Simulation summary

When a (010)-oriented surface of As1 Fe1 Te1 (space group P21/c, #14) (12.1 Å thick film) is calculated with HSE06, the surface energy γ is 1.0 J m⁻².
We ran r2SCAN on the (100) surface of In4SnTe5 (space group I4/mmm) (8.8 Å film) (remark: doubtful: the cells may differ in a second way, such as a distortion that only some of them made, so their differences needn't come from the stated change) and found that its surface energy γ is 0.2 J m⁻².